Computed values

formula, case, functional, remark, C_Q(¹⁷O) [MHz], electric field gradient asymmetry parameter
amorphous InGaZnO4 of low density (4.75 g/cm³), "O atom (bonded to 2 In and 1 Ga; 3.54 Å from the defect) at interstitial H (charge -1; as a hydroxyl; nearest metals Ga at 2.5 Å, Zn at 2.5 Å, Ga at 2.9 Å, Zn at 2.9 Å and Zn at 3.2 Å)", DFT-r2SCAN, "such values missed their lab check; a learned potential made the glass; metals trap two of the electrons, and in HSE06 such forms are almost never as stable as charge +1; includes a lasting rearrangement of the glass", 4.77, 0.59